With WC, we obtain for a 2D form of NbWTe4 (uniaxial strain of +0.5% in the sheet plane, transverse to the shortest primitive vector) a work function φ of 5.04 eV.

Calculations on a sheet of Re2S2SeTe (on the lattice of W2S2SeTe) with WC+SOC (remark: doubtful) yield a work function φ of 4.77 eV.

Calculations on a 2D form of TaMoS2Se2 with MS2 (remark: doubtful) yield a work function φ of 5.97 eV.

Calculations on a 2D form of titanium disulfide (TiS2) with DFT-LDA yield a work function φ of 5.91 eV.

With rev-vdW-DF2, we obtain for a sheet of TiSnTeS3 (on the lattice of ZrSnTeS3) (remark: doubtful) a work function φ of 5.98 eV.

With DFT-LDA, we obtain for a 2D form of silver fluoride (AgF) (biaxially strained in plane by +1%) a work function φ of 7.77 eV.

With r²SCAN, we obtain for a sheet of VI3 (remark: doubtful) a work function φ of 5.69 eV.

With GGA-PBEsol, we obtain for a 2D form of HfSnSSe3 (in the unit cell of TiSnSSe3) a work function φ of 5.67 eV.

With r2SCAN+SOC, we obtain for a 2D form of NbSnSe4 (biaxially strained in plane by +1%) a work function φ of 5.57 eV.

Calculations on a 2D form of ordered TiS0.5Se1.5 with r²SCAN yield a work function φ of 5.48 eV.

With r2SCAN+rVV10, we obtain for a 2D form of HfZrTaS6 (remark: doubtful) a work function φ of 5.29 eV.

With GGA-PBEsol, we obtain for a 2D form of chromium ditelluride (CrTe2) a work function φ of 5.07 eV.

With r2SCAN+rVV10, we obtain for a 2D form of GeGa2Se4 (remark: doubtful) a work function φ of 5.33 eV.

With r2SCAN+rVV10, we obtain for a 2D form of PdNb2Se6 a work function φ of 5.36 eV.

With optB88-vdW, we obtain for a 2D form of MoReS4 a work function φ of 4.73 eV.

Calculations on a 2D form of SnHfS2Se2 with GGA-PBEsol (remark: doubtful) yield a work function φ of 5.95 eV.